DFT results

With rSCAN, we obtain for Mg2Sc2Ag3 (space group R-3m) (remark: doubtful: it includes the strain energy of another functional's geometry) an E_form of -0.18 eV per atom. Calculations on tetragonal Al2IrRu3Ti2 (space group P4/mmm) with OFR2 yield an E_form of -0.84 eV per atom. With DFT-LDA, we obtain for rhombohedral As3Au2Ba3Pt (space group R32) (remark: doubtful: it includes the strain energy of another functional's geometry) an E_form of -0.97 eV per atom. Calculations on orthorhombic Al2B3N4P (space group Imm2) with r²SCAN yield an E_form of -0.87 eV per atom. With r²SCAN, we obtain for tetragonal Ir2MoTiY (space group I-4m2) an E_form of -0.67 eV per atom. Calculations on orthorhombic ordered Ca0.25Sr0.75S (space group Cmmm) with TM (remark: doubtful: it includes the strain energy of another functional's geometry) yield an E_form of -2.28 eV per atom. With vdW-DF-C09, we obtain for triclinic Cl2I2PbSr (space group P-1) an E_form of -2.01 eV per atom. With r²SCAN, we obtain for Ga2SiTe (space group I-42d) an E_form of -0.20 eV per atom. Calculations on monoclinic PtTe5 (space group P2/m) with HSE yield an E_form of -0.20 eV per atom. With r2SCAN+rVV10+SOC, we obtain for trigonal Cd6STe5 (space group P-3m1) an E_form of -0.43 eV per atom. With AM05, we obtain for tetragonal GeNbPd (space group I4mm) an E_form of -0.33 eV per atom. Calculations on monoclinic AgBiZn (space group C2/m) with MACE-MPA-0 (machine-learned potential) yield an E_form of 0.05 eV per atom.